Computed values

According to r2SCAN+U, Cu2FeO2(BO3) (space group P21/c) has an average Bader volume of Cu of 9.4 Å^3, an average Bader volume of Fe of 7.6 Å^3, an average Bader volume of B of 1.5 Å^3 and an average Bader volume of O of 12.1 Å^3.
According to r²SCAN, CaMn6AlGe5 (space group Cm) has a relative change in magnetic moment per unit volumetric strain, (dM/M)/(dV/V) of 1.17 and a bulk modulus (K) of 68.0 GPa.
At the r²SCAN level, Ge6 Pd4 Sc5 (space group Immm, orthorhombic) shows a volume-normalized absorption cross section of a small nanosphere in water (400–700 nm) of 12 μm²/μm³ and a volume-normalized absorption cross section of a small nanosphere in water (700–1350 nm) of 4.4 μm²/μm³.
At the HSE06 level, CsNiPO4·6H2O (space group F-43m) shows a largest absolute integrated magnetization in any Ni atomic sphere of 1.76 Bohr magnetons.
At the r²SCAN level, Cs2Cu3TiF12 (space group P21/c) shows a ΔE_hull of 0.0 meV/atom, a cohesive energy (E_coh) of 4.27 eV per atom and a calculated density of 4.29 g/cm³.
According to r2SCAN+SOC, gamma-P₃N₅ (space group Imm2, orthorhombic) has a spin-orbit-induced spin splitting in the valence band of 2 meV and a CB spin splitting of 1 meV.
At the r2SCAN+rVV10 level, In1 Na1 P2 S6 (space group Fdd2, orthorhombic) shows a sodium electric field gradient (V_zz) of -0.25 ×10²¹ V/m², an EFG asymmetry parameter η at the Na site of 0.70, an unsigned quadrupole coupling constant (QCC) of Na of 0.626 MHz, a frequency of the uppermost Na NQR line of 0.337 MHz, an indium electric field gradient (V_zz) of -1.11 ×10²¹ V/m² and an EFG asymmetry parameter η at the In site of 0.63.
At the r2SCAN+rVV10 level, H6 S1 Si2 (space group Pbcn, orthorhombic) shows an electron mass parallel to the a-axis of 0.85 m_0, a conduction-band effective mass along b of 1.1 m_0 and a c-axis electron effective mass of 1.5 m_0.